Computed values

Formula	Symmetry	Case	Functional	Average nearest-neighbor outward relaxation at the defect site [angstrom]	Displacement d$_{max}$ of the most displaced host atom [angstrom]
rhombohedral Sn$_{2}$Ge$_{2}$SSe$_{3}$	R3m	neutral antisite sulfur on the tin sublattice (next to 3 Se), simulation box of 32 atoms	PBE	0.053	0.271
monoclinic Zn$_{3}$Mg$_{2}$S$_{5}$	Cm	neutral antisite zinc on the magnesium sublattice (site 1 of 2), simulation box of 30 atoms	PBE	-0.070	0.080